At the WC level, a bismuth-on-tungsten substitution in a sheet of WSeTe (1 of 12 replaced) shows a calculated HOMO-LUMO gap of 0.066 eV.

According to DFT (PBE), the neutral germanium vacancy (site 6 of 6) in triclinic Ge3Si (P-1, No. 2) (periodic cell with 32 atoms) has a calculated HOMO-LUMO gap of 0.000 eV.

At the rev-vdW-DF2 level, trigonal MoSeTe (P3m1, No. 156) shows a calculated HOMO-LUMO gap of 0.149 eV.

At the HSE06 hybrid DFT level, Au substituting for Zn in Mg2ZnO3 (P2/m) (1 in 8) shows a calculated HOMO-LUMO gap of 1.644 eV, a total spin magnetic moment of the cell of 1 μB and a max. atomic spin moment ms of 0.490 μB.

According to WC, a tellurium-on-antimony substitution in 2H-GaSb (with 25% tellurium) has a calculated HOMO-LUMO gap of 0.000 eV.

At the r2SCAN meta-GGA level, Ge substituting for Ga (site 2 of 2) in In2Ga2P3As (R3m) (1 in 8) shows a calculated HOMO-LUMO gap of 0.000 eV.

At the DFT-LDA level, a phosphorus-on-silicon substitution (site 2 of 7) in monoclinic SnGe4Si7 (Cm, No. 8) (with 7.14% phosphorus) shows a calculated HOMO-LUMO gap of 0.000 eV.

At the rSCAN level, an antimony-on-selenium substitution in cubic Hg4Te3Se (P-43m, No. 215) (1 of 4 replaced) shows a calculated HOMO-LUMO gap of 0.000 eV.

According to DFT (PBEsol), the neutral arsenic vacancy in tetragonal In2PAs (P-4m2, No. 115) (periodic cell with 32 atoms) has a calculated HOMO-LUMO gap of 0.000 eV.

At the DFT-LDA level, the neutral sulfur vacancy in hexagonal MoSSe (P-6m2, No. 187) (periodic cell with 24 atoms) shows a calculated HOMO-LUMO gap of 0.031 eV.

At the DFT (PBEsol) level, the neutral silicon vacancy (next to 4 Si) in cubic GeSi7 (P-43m, No. 215) (periodic cell with 32 atoms) shows a calculated HOMO-LUMO gap of 0.000 eV.

At the PBE+D3(BJ) level, an indium-on-tin substitution (site 1 of 4) in trigonal Sn4Ge9Si3 (P3m1, No. 156) (with 8.33% indium) shows a calculated HOMO-LUMO gap of 0.000 eV.

According to r2SCAN meta-GGA, In substituting for Pt in Cs2PtI6 (Fm-3m) (1 in 4) has a calculated HOMO-LUMO gap of 0.000 eV.

According to r2SCAN meta-GGA, a neutral selenium-on-antimony antisite (next to 3 Se and 3 Te) in triclinic BiSb3Se3Te3 (P1, No. 1) (periodic cell with 30 atoms) has a calculated HOMO-LUMO gap of 0.000 eV.

At the PBE+D3(BJ) level, a cadmium-on-mercury substitution (site 3 of 6) in trigonal Hg2SSe (P3m1, No. 156) (1 of 18 replaced) shows a calculated HOMO-LUMO gap of 0.000 eV.

At the DFT (PBEsol) level, a neutral As interstitial in In2GaAl2As5 (Cm) (30-atom cell) shows a calculated HOMO-LUMO gap of 0.000 eV.

At the PBE0 level, a germanium-on-aluminum substitution in tetragonal AgAlTe2 (I-42d, No. 122) (1 of 10 replaced) shows a calculated HOMO-LUMO gap of 1.103 eV, a total spin magnetic moment of the cell of 1 μB and a max. atomic spin moment ms of 0.112 μB.

According to GFN1-xTB (tight binding), a neutral Si vacancy (site 3 of 3) in Ge7Si3 (R3m) (30-atom cell) has a calculated HOMO-LUMO gap of 0.000 eV.

According to PBE0@PBE, a neutral phosphorus-on-indium antisite in CuPt-ordered InGaP2 (R3m, No. 160) (periodic cell with 28 atoms) has a calculated HOMO-LUMO gap of 1.277 eV.

At the HSE06 hybrid DFT level, neutral hydrogen at an interstitial site in zinc-blende InP (periodic cell with 32 atoms) shows a calculated HOMO-LUMO gap of 0.000 eV.

According to DFT-LDA, a neutral single vacancy (site 2 of 2) in graphite (C) (P6_3/mmc, No. 194) (periodic cell with 36 atoms) (remark: doubtful: the moment doesn't fit the electron count, so bands are partly filled on this k-mesh) has a calculated HOMO-LUMO gap of 0.000 eV.

At the DFT (PBE) level, a nitrogen-on-oxygen substitution in alpha-Al2O3 (1 of 24 replaced) (remark: doubtful) shows a calculated HOMO-LUMO gap of 1.022 eV.

At the DFT (PBE) level, Fe substituting for Co (next to 6 Co, 6 Ge and 1 Si) in Co4SiGe3 (R3) (under -1% of biaxial strain in the (0001) plane ({111} on the underlying cubic axes), 25% Fe) shows a calculated HOMO-LUMO gap of 0.000 eV.

According to PBE+D3(BJ), Bi substituting for Si in CrSiTe3 (R-3) (1 in 6) (remark: doubtful: the moment doesn't fit the electron count, so bands are partly filled on this k-mesh) has a calculated HOMO-LUMO gap of 0.000 eV.

According to DFT (PBE), orthorhombic TaNb3Sb4 (Pmm2, No. 25) has a calculated HOMO-LUMO gap of 0.000 eV.